Calculated properties

compound & system & functional & remark & result \\
\hline
clean Ru(0001) & surface Ru atom (bonded to 9 Ru, and to 2 Si of the adsorbate; 0.1 Å above the adsorbate-free surface's top heavy atom) beside reacted Si2H6 (split into H2Si2 (on Ru) and 4 × H (on Ru)), areal coverage of 0.99 per square nanometer & RPBE ΔSCF on r2SCAN+rVV10 geometries & its lab check passed, but had no case like this; other products may be lower & Ru 3d5/2 core-level binding energy (CLBE, Fermi-level reference, aligned to one measured peak) 279.65 eV; ΔEB(Ru 3d5/2) relative to the substrate line -0.35 eV \\
clean RuAl(110) & surface Ru atom (bonded to 6 Al and 4 Ru, and to C and O of the adsorbate; 0.1 Å above the adsorbate-free surface's top heavy atom; one of 3 alike) beside intact adsorbed dicobalt hexacarbonyl tert-butylacetylene, areal coverage of 1.00 per square nanometer & r2SCAN ΔSCF on r2SCAN+rVV10 geometries & its lab check passed, but had no case like this; its calibration, in a metal, may not carry over; at best metastable, as a reacted form is lower & Ru 3d5/2 core-level binding energy (CLBE, Fermi-level reference, aligned to one measured peak) 278.97 eV \\